Simulation summary

r2SCAN meta-GGA gives BP3N6 (space group P21/c) a mean onsite force constant of the boron atoms of 410 N/m, a mean onsite force constant of the phosphorus atoms of 805 N/m and a mean onsite force constant of the nitrogen atoms of 511 N/m.

r2SCAN meta-GGA predicts that layered perovskite LiLaTiO4 has a mean onsite force constant of the lithium atoms of 63 N/m, a mean onsite force constant of the lanthanum atoms of 204 N/m, a mean onsite force constant of the titanium atoms of 442 N/m and a mean onsite force constant of the oxygen atoms of 182 N/m.

r2SCAN meta-GGA predicts that Sr5(PO4)3F (space group P63/m) has a mean onsite force constant of the strontium atoms of 122 N/m, a mean onsite force constant of the phosphorus atoms of 1019 N/m, a mean onsite force constant of the oxygen atoms of 317 N/m and a mean onsite force constant of the fluorine atoms of 72 N/m.

r²SCAN+rVV10 predicts that HgCdS2 (space group Pna21) has a mean onsite force constant of the mercury atoms of 70 N/m, a mean onsite force constant of the cadmium atoms of 96 N/m and a mean onsite force constant of the sulfur atoms of 121 N/m.

r²SCAN+rVV10 predicts that trigonal ScAgPo2 (space group P-3m1) has a mean onsite force constant of the scandium atoms of 71 N/m, a mean onsite force constant of the silver atoms of 29 N/m and a mean onsite force constant of the polonium atoms of 78 N/m.

r2SCAN meta-GGA predicts that YFe2Ge2 (space group I4/mmm) has a mean onsite force constant of the yttrium atoms of 114 N/m, a mean onsite force constant of the iron atoms of 131 N/m and a mean onsite force constant of the germanium atoms of 169 N/m.

r2SCAN meta-GGA predicts that Sr5Au2O8 (space group I4/mmm) has a mean onsite force constant of the strontium atoms of 114 N/m, a mean onsite force constant of the gold atoms of 442 N/m and a mean onsite force constant of the oxygen atoms of 153 N/m.

r2SCAN meta-GGA gives orthorhombic ZnMnAlS4 (space group Imma) a mean onsite force constant of the zinc atoms of 99 N/m, a mean onsite force constant of the manganese atoms of 145 N/m, a mean onsite force constant of the aluminum atoms of 129 N/m and a mean onsite force constant of the sulfur atoms of 133 N/m.

r2SCAN meta-GGA predicts that orthorhombic MgHgS2 (space group Pna2_1) has a mean onsite force constant of the magnesium atoms of 109 N/m, a mean onsite force constant of the mercury atoms of 68 N/m and a mean onsite force constant of the sulfur atoms of 119 N/m.

r²SCAN+rVV10 predicts that orthorhombic rubidium pentasulfide (space group P2_12_12_1) has a mean onsite force constant of the rubidium atoms of 31 N/m and a mean onsite force constant of the sulfur atoms of 134 N/m.

r2SCAN meta-GGA gives La2ScSbO7 (space group Imma) a mean onsite force constant of the lanthanum atoms of 202 N/m, a mean onsite force constant of the scandium atoms of 217 N/m, a mean onsite force constant of the antimony atoms of 553 N/m and a mean onsite force constant of the oxygen atoms of 181 N/m.

r2SCAN meta-GGA predicts that monoclinic Ag2SiSe3 (space group P2_1/c) has a mean onsite force constant of the silver atoms of 41 N/m, a mean onsite force constant of the silicon atoms of 234 N/m and a mean onsite force constant of the selenium atoms of 126 N/m.

r²SCAN+rVV10 gives tetragonal Ag6TaNbS8 (space group P-4m2) a mean onsite force constant of the silver atoms of 67 N/m, a mean onsite force constant of the tantalum atoms of 387 N/m, a mean onsite force constant of the niobium atoms of 359 N/m and a mean onsite force constant of the sulfur atoms of 149 N/m.

r²SCAN+U gives tetragonal GaZrMoO6 (space group P4_2nm) a mean onsite force constant of the gallium atoms of 227 N/m, a mean onsite force constant of the zirconium atoms of 311 N/m, a mean onsite force constant of the molybdenum atoms of 474 N/m and a mean onsite force constant of the oxygen atoms of 215 N/m.

r2SCAN meta-GGA predicts that orthorhombic barium hydroxybromide (space group Pnma) has a mean onsite force constant of the barium atoms of 92 N/m, a mean onsite force constant of the oxygen atoms of 328 N/m, a mean onsite force constant of the hydrogen atoms of 277 N/m and a mean onsite force constant of the bromine atoms of 31 N/m.

r²SCAN+rVV10 predicts that monoclinic Cu2Ga2Te3S (space group C2) has a mean onsite force constant of the copper atoms of 70 N/m, a mean onsite force constant of the gallium atoms of 135 N/m, a mean onsite force constant of the tellurium atoms of 139 N/m and a mean onsite force constant of the sulfur atoms of 147 N/m.

r2SCAN meta-GGA predicts that ZnPt3O6 (space group Cmmm) has a mean onsite force constant of the zinc atoms of 82 N/m, a mean onsite force constant of the platinum atoms of 598 N/m and a mean onsite force constant of the oxygen atoms of 287 N/m.

r2SCAN meta-GGA gives rhombohedral ScGa(BO3)2 (space group R-3) a mean onsite force constant of the scandium atoms of 232 N/m, a mean onsite force constant of the gallium atoms of 259 N/m, a mean onsite force constant of the boron atoms of 620 N/m and a mean onsite force constant of the oxygen atoms of 346 N/m.

r²SCAN+rVV10 predicts that tetragonal AuGaSe2 (space group P4_2/m) has a mean onsite force constant of the gold atoms of 115 N/m, a mean onsite force constant of the gallium atoms of 147 N/m and a mean onsite force constant of the selenium atoms of 143 N/m.

r²SCAN+U predicts that monoclinic Na2CrF4 (space group P2_1/c) has a mean onsite force constant of the sodium atoms of 55 N/m, a mean onsite force constant of the chromium atoms of 259 N/m and a mean onsite force constant of the fluorine atoms of 93 N/m.

r2SCAN meta-GGA gives cubic dipotassium sodium hexafluoroaluminate (space group Fm-3m) a mean onsite force constant of the potassium atoms of 40 N/m, a mean onsite force constant of the sodium atoms of 82 N/m, a mean onsite force constant of the aluminum atoms of 404 N/m and a mean onsite force constant of the fluorine atoms of 124 N/m.

r2SCAN meta-GGA predicts that cubic HfRuIrGa (space group F-43m) has a mean onsite force constant of the hafnium atoms of 258 N/m, a mean onsite force constant of the ruthenium atoms of 212 N/m, a mean onsite force constant of the iridium atoms of 221 N/m and a mean onsite force constant of the gallium atoms of 125 N/m.

r2SCAN meta-GGA gives famatinite (Cu3SbS4) a mean onsite force constant of the copper atoms of 64 N/m, a mean onsite force constant of the antimony atoms of 195 N/m and a mean onsite force constant of the sulfur atoms of 127 N/m.

r²SCAN+rVV10 gives trigonal AgScP2S6 (space group P-31c) a mean onsite force constant of the silver atoms of 16 N/m, a mean onsite force constant of the scandium atoms of 142 N/m, a mean onsite force constant of the phosphorus atoms of 376 N/m and a mean onsite force constant of the sulfur atoms of 153 N/m.

r2SCAN meta-GGA gives monoclinic RuPS (space group P2_1/c) a mean onsite force constant of the ruthenium atoms of 353 N/m, a mean onsite force constant of the phosphorus atoms of 225 N/m and a mean onsite force constant of the sulfur atoms of 252 N/m.

r²SCAN+rVV10 gives ZnIn2Te3S (space group P1) a mean onsite force constant of the zinc atoms of 85 N/m, a mean onsite force constant of the indium atoms of 125 N/m, a mean onsite force constant of the tellurium atoms of 106 N/m and a mean onsite force constant of the sulfur atoms of 115 N/m.

r2SCAN meta-GGA predicts that orthorhombic Zn2SiO5 (space group Imm2) has a mean onsite force constant of the zinc atoms of 183 N/m, a mean onsite force constant of the silicon atoms of 761 N/m and a mean onsite force constant of the oxygen atoms of 299 N/m.

r²SCAN+U predicts that monoclinic CaMoO3 (space group P2_1/c) has a mean onsite force constant of the calcium atoms of 115 N/m, a mean onsite force constant of the molybdenum atoms of 433 N/m and a mean onsite force constant of the oxygen atoms of 189 N/m.

r2SCAN meta-GGA gives orthorhombic CsIn3O5 (space group Pnma) a mean onsite force constant of the cesium atoms of 58 N/m, a mean onsite force constant of the indium atoms of 261 N/m and a mean onsite force constant of the oxygen atoms of 164 N/m.

r²SCAN+rVV10 predicts that rhombohedral BiSbTe2S (space group R3m) has a mean onsite force constant of the bismuth atoms of 86 N/m, a mean onsite force constant of the antimony atoms of 76 N/m, a mean onsite force constant of the tellurium atoms of 81 N/m and a mean onsite force constant of the sulfur atoms of 50 N/m.

r2SCAN meta-GGA predicts that rhombohedral Lu2(SO4)3 (space group R-3c) has a mean onsite force constant of the lutetium atoms of 266 N/m, a mean onsite force constant of the sulfur atoms of 1286 N/m and a mean onsite force constant of the oxygen atoms of 381 N/m.

r2SCAN meta-GGA gives SbO(AsO4) (space group C2/c) a mean onsite force constant of the antimony atoms of 586 N/m, a mean onsite force constant of the arsenic atoms of 780 N/m and a mean onsite force constant of the oxygen atoms of 285 N/m.